Calculations on amorphous Ge18Ga5Te77 with r²SCAN with HSE06's shift (remark: a learned potential made the glass; this method failed a lab check: Tauc gap, between like materials) yield a computed Tauc gap of 0.502 eV.
With r²SCAN with HSE06's shift, we obtain for a-Hf-Al-La-O (cation ratio Hf:Al:La = 45:29:26) (remark: a learned potential made the glass) a computed Tauc gap of 5.63 eV and a refractive index at a wavelength of 633 nm of 1.977.